{"compound": "CoAu₂Cu₃Sn₆", "space_group": "P3m1", "system": "Ni substituting for Cu (NiCu) (next to 1 Co, 1 Cu and 6 Sn), 1 in 9", "method": "HSE12", "N(E) within ~0.4 eV of EF [states/eV per atom]": 0.314}
{"compound": "SrCo3B2", "space_group": "P6/mmm", "method": "r2SCAN meta-GGA", "N(E) within ~0.4 eV of EF [states/eV per atom]": 0.395}
{"compound": "Zr2RhNiCu2In2", "space_group": "P-4m2", "system": "neutral Rh vacancy, 32-atom cell", "method": "DFT (PBEsol)", "N(E) within ~0.4 eV of EF [states/eV per atom]": 0.566}
{"compound": "Nb₄B₂SnP", "space_group": "P6̄m2", "system": "neutral interstitial Sn (Snᵢ), 32-atom cell", "method": "SOGGA", "N(E) within ~0.4 eV of EF [states/eV per atom]": 0.441}